Calculated properties

Formula  Space group  System  Functional  Remark  ⁹¹Zr anisotropic hyperfine coupling constant b (A∥ = a + 2b) [MHz]
m-zirconia  -  Ti substitutional on Zr paired with a La substitutional on Zr (TiZr–LaZr), charge 0, spin 1/2, about C1 symmetry, nucleus: Zr with 7 O at 2.02 to 2.36 Å, 2.18 Å from the atom with the most spin  PBEsol on HSE06 geometries  a lower, rearranged state exists; the isotropic part lacks core polarization  -0.49
HfZrO4 (HZO)  Pc, no. 7  N substitutional on O paired with an Al substitutional on Zr (NO–AlZr), polar orthorhombic phase, Hf and Zr in alternate (001) planes, charge +3, spin 1/2, on the O site with 1 Hf and 2 Zr at a mean 2.11 Å, about C1 symmetry, nucleus: Zr with 7 O at 2.09 to 2.30 Å, 3.01 Å from the atom with the most spin  HSE06 hybrid DFT  the isotropic part lacks core polarization  -1.05